| compound | symmetry | case | method | remark | result |
|---|---|---|---|---|---|
| OH-terminated α-cristobalite SiO2(101) with 4.9 single Si-OH groups per nm² | - | band of the rock of CH3 bonded to C (mixed with the C-O stretch of O bonded to C and Hf; the 2nd highest in wavenumber of 5 such; 2 modes per cell) at the reacting site after the step O-H* + Hf(OiPr)4 → O-Hf(OiPr)3* + iPrOH, 1.6 nm² cell | rev-vdW-DF2 | such values missed their lab check in r2SCAN+rVV10; the product may have lower forms | harmonic wavenumber (intensity-weighted mean) 1100 cm-1 |
| a-Ta2O5 functionalized with OH at 4.7 groups/nm² | - | C atom (in C2H6AlO; bonded to 3 H and C) of the adsorbed product of the step O-AlEt2* + H2O → O-AlEt(OH)* + C2H6 (earlier: AlEt3 monomer binds at O-H and loses Et as C2H6), coverage 0.79 per nm² | r²SCAN ΔSCF on r²SCAN+rVV10 geometries | not checked against measurements; one small patch, and a learned potential made the glass; the surface is metastable, as it has a lower form; the product may have lower forms | core-level C 1s binding-energy shift (relative to C bonded to 3 H and C in gaseous AlEt3) -1.25 eV; initial-state part of the C 1s shift (relative to C bonded to 3 H and C in gaseous AlEt3) -0.25 eV; final-state (screening) part of the C 1s shift (relative to C bonded to 3 H and C in gaseous AlEt3) -1.00 eV |
| Si diffusion along the Σ17 (530)[001] symmetric tilt grain boundary in bcc W | - | - | RPBE | the same calculation in r2SCAN missed its lab check; may depend on the cell's width | activation energy in the easiest direction minus the bulk's -2.74 eV; activation energy in the easiest direction minus the bulk's, plus the segregation energy -3.91 eV |
| amorphous Al2O3 on amorphous InGaZnO4 | - | O atom (bonded to 1 H at 0.97 Å and 2 In at 2.15 to 2.22 Å; bonded to the added H; 6.9 Å into the amorphous InGaZnO4 from the interface) at W on Ga's site with added H (charge +4; 6.7 Å into the amorphous InGaZnO4 from the interface) in a stack | PBEsol ΔSCF on HSE06 geometries | atoms' shifts narrowly missed their lab check; one small model of the interface; includes a wider rearrangement of the stack | core-level O 1s binding-energy shift (relative to the mean line inside the amorphous InGaZnO4 without the defect) 1.83 eV; initial-state part of the O 1s shift (relative to the mean line inside the amorphous InGaZnO4 without the defect) 1.15 eV; final-state (screening) part of the O 1s shift (relative to the mean line inside the amorphous InGaZnO4 without the defect) 0.68 eV |
| bare RuAl(110) following oxygen adsorption, 4.0 × 10¹⁴ cm⁻² O added | - | removal of one surface atom as AlO(g), 1.00 nm² cell | rev-vdW-DF2//r²SCAN+rVV10 | not checked against measurements; a rebuilt layer, which a real surface needn't reach; an upper bound; r2SCAN+rVV10's magnetism here may be an artefact | removal energy (at the easiest site found, with any ligands taken from the surface) 7.76 eV |
| the second transition state in the aqueous cleavage of the Si-O bond of Si(OH)3-OPO(OH)2 (a cluster model of phosphosilicate glass) by OH⁻ with N(CH3)4⁺ | - | 3 further explicit waters, etchant at 1 mol/L, its parts already together, associative path; at this point: Si-O breaks | ωB97M-V/SMD//B3LYP-D4 | - | Si-O Wiberg bond order (bond to the leaving group) 0.25; intrinsic atomic orbital charge on the central Si 1.88 e; intrinsic atomic orbital charge on the leaving O -1.05 e |
| polar-oriented GaN with Si3N4 overlayers | - | Ga atom (bonded to 3 N at 1.95 to 1.99 Å and 1 Ga at 2.84 Å; 1.9 Å from the defect's centre; 6.0 Å into the GaN from the interface at the Ga face (0001) of GaN) at an N vacancy (charge 0; spin moment 1 μB; 6.0 Å into the GaN from the interface at the N face (000-1) of GaN) in a stack | r²SCAN ΔSCF on HSE06 geometries | atoms' shifts narrowly missed their lab check; one small model of the interface; the mean of any spin-split line | core-level Ga 2p binding-energy shift (relative to the mean line inside the GaN without the defect) -0.28 eV |
| wurtzite ZnO | - | point defect Mo(Zn), charge +3, spin 1/2, about Cs symmetry, nucleus: Zn with 4 O at 1.95 to 2.09 Å, 3.46 Å from the atom with the most spin, mean of 2 alike | DD-PBE0 on HSE06 geometries | the isotropic part lacks core polarization | isotropic ⁶⁷Zn hyperfine coupling a 8.35 MHz; axial ⁶⁷Zn hyperfine coupling b (A∥ = a + 2b) 0.62 MHz |
| the gas-phase ligand exchange Pt(CH3)2(CO)2 + AlH3 → PtH(CH3)(CO)2 + AlH2(CH3) | - | - | ωB97M-V//ωB97X-D3(BJ) | - | Eckart tunneling factor at the highest transition state (100 °C) 1; Eckart tunneling factor at the highest transition state (200 °C) 1; Eckart tunneling factor at the highest transition state (300 °C) 1; Eckart tunneling factor at the highest transition state (400 °C) 1 |
| bare Ta(110) | - | ordered monolayer of the carboxylic acid C7HF5O2 (R-COOH → RCOO* + ½ H2, R = pentafluorophenyl), 4.35 molecules per nm², 2 per cell | r²SCAN+rVV10 on rev-vdW-DF2 geometries | not checked against measurements; a carboxylate has bent over, and binds through its carbon too | reaction energy per molecule (from the uncoated surface and the gas, negative if favourable) -4.22 eV |
| one additional S atom incorporated in an amorphous Ti35Si22N43 matrix | - | in one cell, at the highest saddle of the easiest endless path, with nearby atoms Ti 2.26, Ti 2.28, Ti 2.33, Ti 2.33, N 2.38, Ti 2.38 Å away, without zero-point energy | PBEsol on rescaled r²SCAN geometries | not checked against measurements; a site's energy may be too low, if the glass itself settled; a most stable site has a host atom moved to another place, and a lower one may have been missed; for H in metallic glasses such barriers are mostly above the measured ones; a learned potential made the glass | activation energy of diffusion 3.63 eV |
| C diffusion along the coincidence interface of Cu(111) with W(110) | - | matched at 10:8 surface cells, rotated by 5.3°, W strained by -0.3% and -2.3% | RPBE | the same calculation in r2SCAN missed its lab check; an idealized interface | segregation energy from its most stable site in bulk Cu (negative if bound) -1.99 eV |
| Si3N4 (amorphous, surface NH2: 4.3 nm⁻², surface NH: 4.3 nm⁻²) | - | etch step (*N)2(*NH)Si(OH) + H2O(g) → (*N)(*NH)Si(OH)2 + *NH (H2O breaking the Si-N back bond (to *N)), at the Si that starts bonded to O at 1.64, N at 1.71, N at 1.79 and N at 1.86 Å, whose 1.86 Å bond breaks, 1.16 nm² cell | r²SCAN+rVV10 | one patch of a glass that a learned potential made; one site of one small amorphous model; the surface is metastable, as it has a lower form; so low a frequency is only rough | lower bound on the transition state's imaginary frequency 154 cm-1 |
| Mo3Si | Pm-3n, no. 223 | B at a vacancy trap on the Si sublattice, B next to 12 Mo, including the vacancy's formation, B taken from α-rhombohedral B, removed Si referred to the pure element | RPBE on rescaled r²SCAN geometries | not checked against measurements | solution energy (without zero-point energy) 1.84 eV |
| diffusion of the pair of substitutional Mg and a vacancy on Ni sites along the (110) twin boundary in MnP-type NiSi | - | - | r²SCAN | not checked against measurements; the defect's lowest form includes an antisite, and might come apart; a path might leave an antisite behind | migration barrier (along [001]) 2.26 eV; migration barrier (along [1-10]) 2.26 eV; migration barrier in the easiest direction minus the bulk's -0.13 eV; migration barrier in the easiest direction minus the bulk's, plus the segregation energy -1.75 eV |
| monoclinic ZrO2 | P21/c | Cl on O's site next to F on O's site, charge -1, spin 1/2, on the O site with 3 Zr at a mean 2.09 Å and the O site with 3 Zr at a mean 2.09 Å, about C1 symmetry, nucleus: Zr with 5 O at 2.11 to 2.27 Å, 1 F at 2.35 Å and 1 Cl at 2.41 Å, 4.52 Å from the atom with the most spin | DD-PBE0 on HSE06 geometries | hardly checked against measurements for such a metal; this charge is never the stable one; much of the isotropic part may be the PAW potential's error; the isotropic part is numerically unsure by about 3 MHz; the orbital term is left out, and may be large; the isotropic part lacks core polarization | isotropic ⁹¹Zr hyperfine coupling a -7.15 MHz |
| initially bare α-Al2O3(1-102), after replacing 4.1 O per nm² by 2 F each | - | 1.22 nm² cell | HSE06//r²SCAN+rVV10 | a rebuilt layer, which a real surface needn't reach | highest occupied level of the slab's upper half (relative to vacuum) -9.21 eV; lowest unoccupied level of the slab's upper half (relative to vacuum) -2.64 eV |
| gaseous AlBr3(NCMe) | - | name: (acetonitrile)tribromoaluminium | binary-encounter-Bethe (BEB) theory on G0W0 levels//ωB97X-D3(BJ) | this method missed its lab check | peak total electron-impact ionization cross section 22.5 Å² |
| step BH3* + F* → BH2* + HF* on Ir(211) with a preadsorbed F coverage of 12.8 nm⁻² | - | 1.09 nm² cell | optB88-vdW//rev-vdW-DF2 | the same calculation in rev-vdW-DF2 missed its lab check on clean surfaces' barriers; the layer rearranges into a higher form than its reference, and a lower one may exist | activation barrier from the separately adsorbed reactants 1.16 eV |
| wurtzite AlN with Zn on 25% of the cation sites and Mo on 8.33% of the cation sites | - | stress-free, one quasi-random Al32Zn12Mo4N48 cell, uniform polarization reversal through the layered hexagonal structure | r²SCAN | not checked against measurements; an electronic state is unsure; a structure has almost no gap, so the k-mesh may be too coarse; a structure wasn't relaxed in its final electronic state | switching barrier 209.6 meV per formula unit; energy of the reversed state relative to the start, with the dopants left in place 20.8 meV per formula unit |
| bilayer of a-HfO2 on top of a-In3GaZn2O8 | - | O atom (bonded to 3 Hf at 2.04 to 2.12 Å; 1.3 Å from the defect's centre; 5.4 Å into the amorphous HfO2 from the interface) at an O vacancy (charge +2; 5.5 Å into the amorphous HfO2 from the interface) in a stack | r²SCAN ΔSCF on HSE06 geometries | atoms' shifts narrowly missed their lab check; one small model of the interface; includes a wider rearrangement of the stack; atoms move off their sites | core-level O 1s binding-energy shift (relative to the same atom without the defect) 1.04 eV |
| bare Al(111) | - | band of the antisymmetric deformation of CH3 bonded to C (5 modes per cell) at the reacting site after the step Ru(dmbd)(CO)3 → Ru(dmbd)(CO)2* + CO* (dmbd = 2,3-dimethylbutadiene), 1.1 nm² cell | rev-vdW-DF2 | such values missed their lab check in r2SCAN+rVV10; the product may have lower forms | harmonic wavenumber (intensity-weighted mean) 1420 cm-1 |
| amorphous indium gallium zinc oxide with an atomic ratio of In:Ga:Zn = 1:2:1 | - | O atom (bonded to 1 In and 2 Ga; to 2 In and 2 Ga without the defect; 3.08 Å from the defect) at an O vacancy holding one H (charge -1; as H on metal; the missing O was bonded to 1 In and 2 Zn; nearest metals Zn at 1.7 Å, Zn at 1.9 Å, In at 2.3 Å, Ga at 3.3 Å and Ga at 3.7 Å) | r²SCAN | such values missed their lab check; a learned potential made the glass; metals trap two of the electrons, and in HSE06 such forms are almost never as stable as charge +1 | quadrupole coupling C_Q of ¹⁷O 3.75 MHz; field-gradient asymmetry η 0.70 |
| ferroelectric Pca2_1 Hf0.5Zr0.5O2(001) film sandwiched between Ti-terminated TiN(111) electrodes under short-circuit conditions | - | 8 cation planes thick, ordered alloy, rock-salt TiN strained to fit the film, abrupt single-domain model, polarization counted from cubic fluorite, with Zr in place of all the outermost cations at its top interface, at the top electrode | TASK on r²SCAN+rVV10 geometries | the same calculation in r2SCAN+rVV10 missed its lab check; electrons in the film probably pin an interface's barrier; includes any change in the interface's bonding | change in the electron barrier on polarization switching (pointing away from the electrode minus toward it) 0.80 eV |
| H at an interstitial site near the interface between the WS2 monolayer and its amorphous HfO2 overlayer | - | 5.6 Å into the amorphous HfO2 from interface 2, bonded to 1 O at charge +1, bonded to 3 Hf at charge -1, Fermi level at the VBM of monolayer WS2, against H2 molecules | HSE06+D3(BJ) | one site in one model; its depth differs with its charge; not checked against measurements | formation energy (charge +1) -2.21 eV |
| C on O's site with added H near the interface of amorphous Al2O3 on amorphous InGaZn4O7 | - | 0.3 Å into the amorphous Al2O3 from interface 1 | HSE06 | one site in one model; includes a wider rearrangement of the stack; not checked against measurements | binding energy (positive if bound) relative to a free H atom (charge +4 before and after) 1.80 eV; binding energy (positive if bound) relative to a free H atom (charge +3 before and after) 2.99 eV; binding energy (positive if bound) relative to a free H atom (charge +2 before and after) 1.66 eV; binding energy (positive if bound) relative to a free H atom (Fermi level at the CBM of amorphous InGaZn4O7) 2.93 eV |
| NbAs | I4_1md, no. 109 | decohesion between adjacent (001) planes, NbAs-type structure, cut between atomic planes 1.97 Å apart, with Nb outermost on one side and As on the other | r²SCAN | r2SCAN probably overstates the clean faces' magnetism | traction (at a rigid opening of 0.15 Å) 14.7 GPa; traction (at a rigid opening of 0.3 Å) 23.7 GPa; traction (at a rigid opening of 0.45 Å) 28.2 GPa; traction (at a rigid opening of 0.6 Å) 29.2 GPa; traction (at a rigid opening of 0.8 Å) 27.5 GPa; traction (at a rigid opening of 1.05 Å) 21.9 GPa |
| gaseous Co(vtms)(CO)2(NO) | - | name: dicarbonyl(nitrosyl)(vinyltrimethylsilane)cobalt | ωB97M-V//ωB97X-D3(BJ) | not checked against measurements; spin-contaminated | vertical ionization energy 7.56 eV; adiabatic ionization energy 6.84 eV; adiabatic electron affinity 1.07 eV; anion vertical detachment energy 1.91 eV |
| PF3(a) → PF2(a) + F(a) on the Si-terminated (110) face of Mo5Si3 | - | - | r²SCAN+rVV10//rev-vdW-DF2 | not checked against measurements | reaction energy (each species adsorbed separately) -1.02 eV |
| the reaction SiH2I2* → SiH2I* + I* on Si-terminated tetragonal MoSi2(112) precovered with 1.8 C6H6 per nm² | - | 1.65 nm² cell | optB88-vdW//rev-vdW-DF2 | the same calculation in rev-vdW-DF2 missed its lab check on clean surfaces' barriers; an adsorbed state may be short-lived | reverse activation barrier from the separately adsorbed products 1.42 eV |
| amorphous oxide of Ga and Zn in the atomic ratio 5:1 | - | O atom (bonded to 4 Ga; to 3 Ga without the defect; 2.82 Å from the defect) at interstitial H (charge -1; as H on metal; nearest metals Ga at 1.6 Å, Zn at 2.0 Å, Ga at 3.1 Å, Zn at 3.1 Å and Zn at 3.2 Å) | LAK on r²SCAN geometries | such values missed their lab check; a learned potential made the glass; usually not the lowest form at this charge; includes a lasting rearrangement of the glass | quadrupole coupling C_Q of ¹⁷O 2.20 MHz |
| cubic GaAs | - | Ga(As)–N(As) pair, charge +1, spin 1/2, about C1 symmetry, nucleus: As with 4 Ga at 2.44 to 2.54 Å, 3.83 Å from the atom with the most spin | r²SCAN on HSE06 geometries | - | quadrupole coupling eQVzz/h of ⁷⁵As 25.6 MHz; net spin on the atom (in its Voronoi cell) 0.054 electrons |